| Formula | Symmetry | Theory | Result | observed |
|---|---|---|---|---|
| MgTlSb | P4/nmm | DFT (PBEsol) | elastic constant C33 49.38 GPa; elastic constant C44 4.83 GPa; Poisson's ratio (Hill average) 0.339; longitudinal speed of sound in a polycrystal 2.700 km/s; transverse speed of sound in a polycrystal 1.333 km/s; elastic Debye temperature 146.5 K | - |
| GaAl3AsBi3 | P3m1 | DFT (PBEsol) | elastic constant C33 99.64 GPa; elastic constant C44 19.09 GPa; Poisson's ratio (Hill average) 0.290; longitudinal speed of sound in a polycrystal 3.591 km/s; transverse speed of sound in a polycrystal 1.952 km/s; elastic Debye temperature 209.6 K | - |
| MgAl2GeN4 | I-42m | vdW-DF-cx | elastic constant C33 214.5 GPa; elastic constant C44 145.7 GPa; Poisson's ratio (Hill average) 0.266; longitudinal speed of sound in a polycrystal 8.758 km/s; transverse speed of sound in a polycrystal 4.946 km/s; elastic Debye temperature 728.9 K | - |
| Ba4Hf3O10 | I4/mmm | DFT (PBEsol) | elastic constant C33 257.6 GPa; elastic constant C44 61.88 GPa; Poisson's ratio (Hill average) 0.264; longitudinal speed of sound in a polycrystal 5.599 km/s; transverse speed of sound in a polycrystal 3.173 km/s; elastic Debye temperature 424.0 K | - |
| In5N2PAs2 | R3m | DFT (PBEsol) | elastic constant C33 146.3 GPa; elastic constant C44 25.17 GPa; Poisson's ratio (Hill average) 0.331; Vickers hardness (empirical estimate) 4.221 GPa; longitudinal speed of sound in a polycrystal 4.334 km/s; transverse speed of sound in a polycrystal 2.178 km/s | - |
| GaAlSb2 | P-4m2 | r2SCAN meta-GGA | elastic constant C33 85.49 GPa; elastic constant C44 42.22 GPa; Poisson's ratio (Hill average) 0.247; Vickers hardness (empirical estimate) 5.051 GPa; longitudinal speed of sound in a polycrystal 4.537 km/s; transverse speed of sound in a polycrystal 2.631 km/s | Al0.5Ga0.5Sb (alloy, F-43m): Knoop hardness 335 kgf/mm², or 3.29 GPa (polycrystal) |
| Cs2RbNi3H9 | R-3m | DFT (PBEsol) | elastic constant C33 94.17 GPa; elastic constant C44 20.57 GPa; Poisson's ratio (Hill average) 0.248; longitudinal speed of sound in a polycrystal 3.817 km/s; transverse speed of sound in a polycrystal 2.211 km/s; elastic Debye temperature 314.7 K | - |
| Sn2CGe | P63mc | DFT (PBEsol) | elastic constant C33 161.2 GPa; elastic constant C44 31.67 GPa; Poisson's ratio (Hill average) 0.309; Vickers hardness (empirical estimate) 4.943 GPa; longitudinal speed of sound in a polycrystal 4.391 km/s; transverse speed of sound in a polycrystal 2.307 km/s | - |
| LaScP2 | P4/mmm | HSE06 hybrid DFT | elastic constant C33 191.0 GPa; elastic constant C44 44.31 GPa; Poisson's ratio (Hill average) 0.228; longitudinal speed of sound in a polycrystal 6.032 km/s; transverse speed of sound in a polycrystal 3.579 km/s; elastic Debye temperature 411.5 K | - |
| MoSi2C3 | P3m1 | DFT (PBEsol) | elastic constant C33 474.5 GPa; elastic constant C44 96.11 GPa; Poisson's ratio (Hill average) 0.265; longitudinal speed of sound in a polycrystal 9.131 km/s; transverse speed of sound in a polycrystal 5.165 km/s; elastic Debye temperature 767.0 K | - |
| GaTiO | P4/nmm | HSE06 hybrid DFT | elastic constant C33 631.4 GPa; elastic constant C44 46.30 GPa; Poisson's ratio (Hill average) 0.281 | - |
| LiYAl4 | P-3m1 | DFT (PBEsol) | elastic constant C33 116.1 GPa; elastic constant C44 30.50 GPa; Poisson's ratio (Hill average) 0.247; longitudinal speed of sound in a polycrystal 6.314 km/s; transverse speed of sound in a polycrystal 3.658 km/s; elastic Debye temperature 453.1 K | - |
| AgCaYF6 | P3 | DFT (PBEsol) | elastic constant C33 160.6 GPa; elastic constant C44 40.17 GPa; Poisson's ratio (Hill average) 0.324; longitudinal speed of sound in a polycrystal 5.236 km/s; transverse speed of sound in a polycrystal 2.674 km/s; elastic Debye temperature 384.8 K | - |
| ZrPdNiSi2 | I-4m2 | DFT (PBEsol) | elastic constant C33 294.9 GPa; elastic constant C44 83.89 GPa; Poisson's ratio (Hill average) 0.321; longitudinal speed of sound in a polycrystal 6.228 km/s; transverse speed of sound in a polycrystal 3.200 km/s; elastic Debye temperature 437.7 K | - |
| HfZrRh6 | P4/mmm | DFT (PBEsol) | elastic constant C33 351.2 GPa; elastic constant C44 164.8 GPa; Poisson's ratio (Hill average) 0.279; longitudinal speed of sound in a polycrystal 5.752 km/s; transverse speed of sound in a polycrystal 3.187 km/s; elastic Debye temperature 430.3 K | - |
| CsRbPtH2 | R3m | DFT (PBEsol) | elastic constant C33 22.93 GPa; elastic constant C44 4.29 GPa; Poisson's ratio (Hill average) 0.343; longitudinal speed of sound in a polycrystal 2.078 km/s; transverse speed of sound in a polycrystal 1.015 km/s; elastic Debye temperature 110.4 K | - |